## GeBi2SeTe3 (R3m), +1.2% biaxial strain in the (11-20) plane
rVV10 results
lowest optical phonon frequency at Γ (imaginary shown as negative): 28.62 cm⁻¹